[r²SCAN+U] cubic Ac4Al3VO12 in Im-3m: volume = 12 Å³ per atom
[r²SCAN+rVV10] orthorhombic BaPtBiSb in Cmcm: electrons per atom (filled shells, Bi 6p) = 3.8, band centre from the Fermi level (filled shells, Bi 6p) = -2.62 eV, electrons per atom (filled shells, Sb 5s) = 1.7, band centre from the Fermi level (filled shells, Sb 5s) = -9.73 eV, electrons per atom (filled shells, Sb 5p) = 3.6, band centre from the Fermi level (filled shells, Sb 5p) = -3.66 eV
[r²SCAN+rVV10] C12H12CdI2N2 in C2/c: calculated least direct gap with spin-orbit coupling = 2.41 eV
[r²SCAN] orthorhombic BiSc2TeO8 in Cmmm: energy of formation = -2.2 eV per atom
[r²SCAN+U] orthorhombic NiFeF4 in Pnc2: mean Bader charge (Ni) = 1.51 e, mean Bader charge (Fe) = 1.61 e, mean Bader charge (F) = -0.78 e
[r²SCAN+rVV10] rhombohedral La8Ge3Te4S in R-3m: field gradient Vzz (Ge) = 1.07 ×10²¹ V/m², field gradient's asymmetry (Ge) = 0.92, quadrupole coupling size (Ge) = 5.05 MHz, highest NQR line (Ge) = 0.782 MHz, field gradient Vzz (S) = 0.40 ×10²¹ V/m², field gradient's asymmetry (S) = 0.00
[r²SCAN] hexagonal NbNi6Cu in P-6m2: resistivity times mean free path along worst axis = 22.6 ×10⁻¹⁶ Ω m²
[r²SCAN] orthorhombic Ag13Zn3 in Amm2: mean Bader basin volume (Ag) = 17.3 Å³, mean Bader basin volume (Zn) = 13.9 Å³
[r²SCAN] orthorhombic Sr2RhIr2 in Immm: sizes of spin moments (with spin-orbit coupling, Rh) = 0.38 μB
[r²SCAN] Y4In3Ga in P4/mmm: reflectance (450 nm) = 63 %, reflectance (550 nm) = 60 %, reflectance (633 nm) = 60 %, reflectance (650 nm) = 60 %
[r²SCAN] orthorhombic Sr5CaZn6 in Cmmm: shear modulus = 18.9 GPa, Young's modulus = 46.7 GPa, Poisson ratio = 0.24, density = 4.24 g/cm³, hydrostatic bulk modulus = 29.6 GPa, universal anisotropy index = 0.16
[r²SCAN] tetragonal Sc2Sn3Bi in I4_1/amd: nearest neighbours (Sn–Sn) = 2.94 Å, nearest neighbours (Sn–Bi) = 3.05 Å, nearest neighbours (Sc–Sn) = 3.10 Å